First-principles data

1. Y6CSe2S3 (C2/m): r2SCAN formation energy -2.0 eV per atom
2. SrLaRhO4 (I4mm): r2SCAN colour CIELAB (L*) 55, colour CIELAB (a*) 4, colour CIELAB (b*) 6, colour CIELAB (C*) 7
3. BaCu(TeO3)2 (C2/c): r2SCAN hole mass (along b) 48 m_e
4. CeMgTl (P-62m): r2SCAN states at the Fermi level 0.065 per eV per atom